Computed values

Within LAK on r²SCAN geometries, a Ga atom (bonded to 4 O; 3.55 Å from the defect) at an O vacancy holding two H (charge +2; as one H on metal and a hydroxyl; the missing O was bonded to 1 In, 1 Ga and 2 Zn; nearest metals Zn at 1.9 Å, Zn at 2.0 Å, Ga at 2.2 Å, In at 2.4 Å and Ga at 3.5 Å) in a-InGaZnO (In:Ga:Zn = 1:4:1) (remark: such values missed their lab check; a learned potential made the glass; the structure isn't a minimum in HSE06) is found to have a ⁷¹Ga QCC (C_Q) of 24.3 MHz. Within r²SCAN, a Ga atom (bonded to 5 O; 3.76 Å from the defect) at interstitial H (charge +1; as a hydroxyl; nearest metals Ga at 2.3 Å, In at 2.6 Å, Ga at 2.7 Å, In at 2.9 Å and In at 2.9 Å) in amorphous indium-gallium oxide (1:5 In:Ga) (remark: such values missed their lab check; a learned potential made the glass) is found to have a ⁷¹Ga QCC (C_Q) of 21.8 MHz and an EFG asymmetry parameter η of 0.59. A Ga atom (with a share of the trapped electrons; neighbours O at 1.89, 1.92 and 1.96 Å; nearest metal Ga at 2.63 Å; 1.49 Å from the defect) at an O vacancy (charge 0; the missing O was bonded to 2 Ga and 1 Zn; nearest metals Ga at 1.5 Å, Ga at 1.6 Å, Zn at 2.3 Å, Zn at 3.3 Å and Ga at 3.6 Å) in amorphous Ga-Zn oxide (Ga:Zn = 1:1) was studied in r²SCAN (remark: such values missed their lab check; a learned potential made the glass), where its ⁷¹Ga QCC (C_Q) equals -20.7 MHz and its EFG asymmetry parameter η equals 0.67. A Ga atom (bonded to 4 O; 3.86 Å from the defect) at an O vacancy with one H 2.1 Å away (charge -1; as H on metal; the missing O was bonded to 1 Ga and 2 Zn; the metals nearest to the vacant site are Zn at 1.4 Å, Ga at 1.6 Å, Zn at 2.8 Å, Zn at 3.4 Å and Zn at 3.6 Å) in amorphous InGaZnO4 was studied in r²SCAN (remark: such values missed their lab check; a learned potential made the glass; metals trap two of the electrons, and in HSE06 such forms are almost never as stable as charge +1), where its ⁷¹Ga QCC (C_Q) equals -16.2 MHz and its EFG asymmetry parameter η equals 0.87. Within r²SCAN, a Ga atom (bonded to 4 O; 3.34 Å from the defect) at an O vacancy holding one H (charge +1; as H on metal; the missing O was bonded to 3 Ga; nearest metals Ga at 1.7 Å, Ga at 2.1 Å, Ga at 2.3 Å, Ga at 3.3 Å and Ga at 3.3 Å) in amorphous Ga2O3 (remark: such values missed their lab check; a learned potential made the glass; the sign means little, as η is near 1) is found to have a ⁷¹Ga QCC (C_Q) of 17.9 MHz and an EFG asymmetry parameter η of 0.91. Within r²SCAN with semicore states, a Ga atom (bonded to 5 O at 1.85 to 2.02 Å) in a-InGaZnO (In:Ga:Zn = 2:3:1) (defect-free, quenched sample 3) (remark: such values missed their lab check; a learned potential made the glass) is found to have a ⁷¹Ga QCC (C_Q) of -12.8 MHz. Within r²SCAN, a Ga atom (bonded to 5 O and 1 H; to 5 O without the defect; 2.15 Å from the defect) at an O vacancy holding two H (charge +2; as one H on metal and a hydroxyl; the missing O was bonded to 1 Ga and 3 Zn; nearest metals Zn at 1.8 Å, Zn at 1.9 Å, Ga at 2.2 Å, Zn at 2.9 Å and Ga at 3.3 Å) in amorphous In-Ga-Zn oxide (In:Ga:Zn = 1:3:2) (remark: such values missed their lab check; a learned potential made the glass) is found to have a ⁷¹Ga QCC (C_Q) of 31.1 MHz and an EFG asymmetry parameter η of 0.11. Within LAK on r²SCAN geometries, a Ga atom (bonded to 5 O; to 4 O without the defect; 3.10 Å from the defect) at an O vacancy with one H 2.9 Å away (charge -1; as H on metal; the missing O was bonded to 3 Ga; the metals nearest to the vacant site are Ga at 1.6 Å, Ga at 1.6 Å, Ga at 2.1 Å, Ga at 3.4 Å and Ga at 3.4 Å) in amorphous gallium-zinc oxide (5:1 Ga:Zn) (remark: such values missed their lab check; a learned potential made the glass; metals trap two of the electrons) is found to have a ⁷¹Ga QCC (C_Q) of -13.2 MHz. Within r²SCAN with semicore states, a Ga atom (bonded to 4 O at 1.81 to 1.86 Å) in a-InGaZnO (In:Ga:Zn = 3:1:1) (defect-free, quenched sample 6) (remark: such values missed their lab check; a learned potential made the glass) is found to have a ⁷¹Ga QCC (C_Q) of 17.5 MHz. Within r²SCAN with semicore states, a Ga atom (bonded to 4 O at 1.82 to 1.88 Å) in amorphous In-Ga oxide (In:Ga = 1:2) (defect-free, quenched sample 7) (remark: such values missed their lab check; a learned potential made the glass) is found to have a ⁷¹Ga QCC (C_Q) of -21.5 MHz. A Ga atom (bonded to 4 O; 3.61 Å from the defect) at an O vacancy holding two H (charge +2; as one H on metal and a hydroxyl; the missing O was bonded to 1 In, 1 Ga and 1 Zn; nearest metals Zn at 1.9 Å, Ga at 2.1 Å, In at 2.9 Å, Ga at 3.3 Å and Ga at 3.3 Å) in a-InGaZnO (In:Ga:Zn = 1:2:1) was studied in HSE06 on r²SCAN geometries (remark: such values missed their lab check; a learned potential made the glass; the sign means little, as η is near 1), where its ⁷¹Ga QCC (C_Q) equals 7.9 MHz. Within HSE06 on r²SCAN geometries, a Ga atom (bonded to 4 O; 3.45 Å from the defect) at interstitial H (charge +1; as a hydroxyl; nearest metals In at 2.7 Å, In at 2.7 Å, In at 2.8 Å, Ga at 3.0 Å and Ga at 3.4 Å) in amorphous indium-gallium oxide (1:1 In:Ga) (remark: such values missed their lab check; a learned potential made the glass) is found to have a ⁷¹Ga QCC (C_Q) of 19.1 MHz. Within r²SCAN, a Ga atom (bonded to 4 O; 3.42 Å from the defect) at an O vacancy holding one H (charge -1; as H on metal; the missing O was bonded to 2 Ga and 2 Zn; nearest metals Zn at 1.8 Å, Zn at 2.2 Å, Ga at 2.7 Å, Ga at 3.1 Å and Ga at 3.4 Å) in amorphous In-Ga-Zn oxide (In:Ga:Zn = 1:3:6) (remark: such values missed their lab check; a learned potential made the glass; it may ionize in a larger cell; metals trap two of the electrons, and in HSE06 such forms are almost never as stable as charge +1) is found to have a ⁷¹Ga QCC (C_Q) of -14.0 MHz and an EFG asymmetry parameter η of 0.55. Within HSE06 on r²SCAN geometries, a Ga atom (neighbours O at 1.87, 1.87 and 1.93 Å; H at 1.55 Å; nearest metal Zn at 2.80 Å; 1.55 Å from the defect) at an O vacancy holding two H (charge 0; as two H on metals; the missing O was bonded to 2 Ga and 1 Zn; nearest metals Ga at 1.7 Å, Ga at 1.9 Å, Zn at 2.0 Å, Zn at 3.0 Å and Ga at 3.1 Å) in amorphous gallium-zinc oxide (2:1 Ga:Zn) (remark: such values missed their lab check; a learned potential made the glass) is found to have a ⁷¹Ga QCC (C_Q) of -25.5 MHz and an EFG asymmetry parameter η of 0.26. A Ga atom (bonded to 4 O; 2.69 Å from the defect) at interstitial H (charge +1; as a hydroxyl; nearest metals Ga at 2.4 Å, In at 2.6 Å, Ga at 2.7 Å, In at 2.7 Å and Ga at 2.8 Å) in amorphous In-Ga oxide (In:Ga = 2:1) was studied in HSE06 on r²SCAN geometries (remark: such values missed their lab check; a learned potential made the glass), where its ⁷¹Ga QCC (C_Q) equals -14.8 MHz. A Ga atom (bonded to 4 O; 3.76 Å from the defect) at an O vacancy (charge +2; the missing O was bonded to 1 Ga and 3 Zn; nearest metals Zn at 2.2 Å, Zn at 2.4 Å, Zn at 2.8 Å, Ga at 2.9 Å and Ga at 3.1 Å) in amorphous gallium-zinc oxide (1:5 Ga:Zn) was studied in HSE06 on r²SCAN geometries (remark: such values missed their lab check; a learned potential made the glass; includes a lasting rearrangement of the glass), where its ⁷¹Ga QCC (C_Q) equals 19.3 MHz.